acetylacetone (enol) adsorbed on Pt(111), with a quarter layer of O in fcc hollows (2×2), coverage 0.94 per nm², intact by r2SCAN+rVV10 (remark: a bond of the surface opens) -> d_min(O_ads-Pt_surf) 2.16 Å, d_min(C_ads-Pt_surf) 2.09 Å, d_min(C_ads-O_surf) 1.35 Å